First-principles data

TiN (100), bare, tetrakis(dimethylamido)molybdenum adsorbed, 1.16 nm² periodic slab model
functional: rev-vdW-DF2//r²SCAN+rVV10
remark: not checked against measurements; crowded by its periodic images
adsorption energy for molecular (undissociated) adsorption, negative if favourable: -2.51 eV

M-phase (P21/c) HfO₂ (-111) film with 5 layers of metal ions and vacuum on both sides, each face with 2 O exchanged for NH per 44 Å²
functional: r²SCAN+rVV10
remark: the same calculation in HSE06 missed its lab check; sensitive to the arrangement of H; the k-mesh can miss a band edge
E_vac − E_VBM(bulk) averaged over both surfaces: 6.09 eV

gas-phase ligand-exchange reaction MoF₅ + Al(CH₃)₃ → Mo(CH₃)F₄ + Al(CH₃)₂F
functional: r²SCAN-D4//ωB97X-D3(BJ)
remark: not checked against measurements
enthalpy change from reactants to products at 298 K: -112.8 kJ mol⁻¹

reaction Si(CH3)(N(CH3)2)* → N(CH3)2* + SiCH3* on Mo(110)
functional: harmonic transition-state theory on optB88-vdW//rev-vdW-DF2
remark: the same calculation in rev-vdW-DF2 missed its lab check on barriers
log10(kf/s⁻¹) at 200 °C: 10.5
log10(kf/s⁻¹) at 300 °C: 10.9
log10(kf/s⁻¹) at 400 °C: 11.2
300 °C reverse rate constant per site at unit coverages, log10(k/s⁻¹): 5.3

initially clean Ru(0001) after adsorption of 4.0 O atoms per nm², removal of one surface atom as RuO3(g), in-plane supercell area: 0.76 nm2
functional: RPBE//r²SCAN+rVV10
remark: not checked against measurements; an upper bound
lowest removal energy found among the sites, with any ligands supplied by the surface: 7.72 eV

an isolated pair of neutral Mg and Pd atoms, lowest electronic state found, classical scattering by the repulsive part of the potential, by centre-of-mass energy
functional: scalar-relativistic ωB97M-V
remark: not checked against measurements
momentum transfer cross-section σmt at a collision energy of 100 eV: 3.58 Å²
momentum transfer cross-section σmt at a collision energy of 300 eV: 2.13 Å²
momentum transfer cross-section σmt at a collision energy of 1000 eV: 1.05 Å²
momentum transfer cross-section σmt at a collision energy of 3000 eV: 0.503 Å²

single interstitial Zr atom in a-Ti₄₂C₁₇N₄₁, largest interstitial voids as initial sites, relaxed, arithmetic mean over sites
functional: RPBE on r²SCAN geometries
remark: not checked against measurements; a learned potential made the glass
solution energy with bulk zirconium as the reference state: -1.55 eV

CH₂NH on Si-terminated TaSi₂(10-12)
functional: rev-vdW-DF2
remark: the surface itself rearranges
shortest C-Si distance (adsorbate C, surface Si): 1.92 Å
shortest N-Ta distance (adsorbate N, surface Ta): 2.22 Å
C–H bond length in the adsorbate: 1.10 Å
C–N bond length in the adsorbate: 1.49 Å
N–H bond length in the adsorbate: 1.02 Å

Sn5/Ta(110), energetically best arrangement flat on the substrate
functional: r²SCAN+rVV10
shortest Sn-Sn distance in the cluster: 2.99 Å
shortest distance to a surface Ta atom: 2.82 Å
qB(cluster): -1.30 e
sum of the Hirshfeld spin moments of the cluster atoms: 0.0 μ_B
adhesion energy relative to the free cluster frozen in its supported geometry (positive = bound): 13.72 eV

gas-phase reaction TaCl2(OH)3 → TaCl2(OH)2 + OH
functional: PBE0-D3(BJ)
remark: not checked against measurements
bond dissociation enthalpy (BDE) at 298 K: 440.5 kJ mol⁻¹
molar reaction entropy Δ_rS_m at 298 K and 1 bar: 154 J/(mol K)

the gas-phase dissociative electron attachment e⁻ + HfI → Hf + I⁻
functional: CCSD(T)//ωB97X-D3(BJ)
remark: not checked against measurements; an atom's spin-orbit lowering may be too small
thermochemical threshold Eth(0 K): 0.51 eV

substitutional Si_Hf defect at the (010) 180° domain wall of Pca2_1 HfO₂, tetragonal mode in antiphase across the wall, in-register polar layers (Pbca-like), 0 charge state, defect position (0, 0, 0) in nonpolar parent cell units, one defect every 53 Å² of wall, wall motion via oxygen crossing the cation layer
functional: HSE06 on r²SCAN+rVV10 geometries
remark: not checked against measurements
migration barrier for the domain-wall step through the defect, easier direction: 0.461 eV
domain-wall step barrier through the defect, harder direction: 0.916 eV
overall energy barrier for the domain wall to pass the defect, easier direction: 1.343 eV
overall energy barrier for the domain wall to pass the defect, harder direction: 1.349 eV
DW migration barrier, defect-free, same wall area: 0.930 eV

In-Ga-Zn oxide (amorphous, 2:2:1 metal atomic ratio), O atom (bonded to 2 In and 1 Ga at 1.79 to 2.12 Å), pristine, quenched model 4
functional: HSE06 on r²SCAN geometries
remark: such values missed their lab check; a learned potential made the glass
C_Q (e²qQ/h) of ¹⁷O: 5.93 MHz

W(110) whose terrace holds 0.9 Br atoms per nm², etch step *W + *Br → WBr(g) (the W is an adatom, and takes Br from the terrace), in-plane supercell area: 1.13 nm2
functional: RPBE//r²SCAN+rVV10
remark: not checked against measurements; a higher saddle may lie on the way
activation energy Ea: 0.39 eV
reverse activation barrier relative to the adsorbed products: 0.18 eV

gaseous PtO(OH), name: hydroxooxoplatinum
functional: ωB97M-V//ωB97X-D3(BJ)
ΔE_relax (anion, neutral geometry → anion geometry): -0.48 eV

gas-phase reaction Al(C2H5)2(CH3) → Al(C2H5)2 + CH3
functional: a collision-limit estimate on r²SCAN-D4//PBE0-D3(BJ) with Lindemann falloff
remark: not checked against measurements
common logarithm of an upper bound to k in s⁻¹ at 300 °C, N₂ bath gas at 100 Pa: -11.4

breaking of the B-N bond in a cluster model of SiBN, B(OH)₂-NHSiH₃, on reaction with F⁻ in the aqueous phase, with 3 extra explicit water molecules and 1 M etchant, via an associative route other than the lowest route identified
functional: PBE0-D3(BJ)/SMD//B3LYP-D4
remark: this method missed its lab check
activation free energy at 25 °C (largest rise from the reactants or any earlier minimum): 77.3 kJ mol⁻¹

gas-phase reaction HfCl4 + cyclo[CH2SiH2CH2SiH2] → Hf(CH2SiH2CH2SiH2Cl)Cl3, second reactant: a molecular model of a carbosilane ring of two Si; surface modeled: a low-k organosilicate
functional: PBE0-D3(BJ)//ωB97X-D3(BJ)
remark: not checked against measurements; another of the model's groups binds in the highest saddle, which may lie too low
enthalpic barrier at 298 K from infinitely separated reactants along the singlet reaction path: 85.8 kJ mol⁻¹

isolated bromine atom on freestanding graphene with a one-ring, six-atom nanopore whose 6 rim carbons are replaced by nitrogen
functional: r²SCAN+rVV10
remark: not checked against measurements; roughly relaxed, and needn't be a minimum or a saddle
energy relative to the free atom (held at the neck of the widest channel): 0.07 eV

AlF-covered Ir(111), periodic surface cell of 1.03 square nanometres
functional: harmonic free energies on RPBE//rev-vdW-DF2
remark: not checked against measurements; rough, and ignores reactions
θeq(200 °C, 10 Pa AlF): 11.6 per nm²
θeq(300 °C, 10 Pa AlF): 11.6 per nm²
θeq(400 °C, 10 Pa AlF): 11.6 per nm²

rutile titanium(IV) oxide (space group P4₂/mnm, No. 136), Al replacing Ti, charge 0, spin 1/2, about C1 symmetry, nucleus: Ti with 6 O at 1.84 to 2.17 Å, 2.17 Å from the atom with the most spin
functional: r²SCAN on HSE06 geometries
remark: in a test radical the isotropic part was over 25% off the all-electron value
isotropic hyperfine parameter a for ⁴⁷Ti: 3.59 MHz
dipolar hyperfine constant T for ⁴⁷Ti (A∥ = a_iso + 2T): -0.21 MHz

(101) surface of α-cristobalite SiO₂ bearing 2.4 trimethylsiloxy and 2.4 OH groups per square nanometer, Ta atom (bonded to 5 Cl, and to O of the surface) of intact adsorbed TaCl5, areal coverage of 0.61 per square nanometer
functional: r²SCAN+rVV10
remark: one of several forms of this termination
shortest Ta-Cl bond distance: 2.26 Å
longest Ta–Cl bond: 2.36 Å
tantalum–oxygen bond distance to the surface: 2.28 Å
Δz above the uppermost heavy atom of the adsorbate-free surface: -1.2 Å

near-interfacial H_i defect in an a-Al₂O₃/a-InGa₃Zn₂O₈ stack, on the a-Al₂O₃ side, 5.7 Å from interface 2, bonds: 1 O at charge +1, 2 Al at charge -1
functional: HSE06
remark: one site in one model; one charge is only metastable; this method missed its lab check
+1/0 CTL referenced to the VBM of amorphous InGa₃Zn₂O₈: 5.65 eV
Ec − E(+1/0), amorphous InGa₃Zn₂O₈: -2.79 eV
+1/0 CTL referenced to the VBM of amorphous Al₂O₃: 5.38 eV
Ec − E(+1/0), amorphous Al₂O₃: 0.06 eV

gas-phase dissociation acnac⁺ (rearranged) → CH3NCCHC(O)CH3⁺ + CH3, parent molecule: the neutral radical of the 4-methylamino-3-penten-2-onato ligand
functional: ωB97M-V//ωB97X-D3(BJ)
remark: not checked against measurements
dissociation energy D_0: 3.68 eV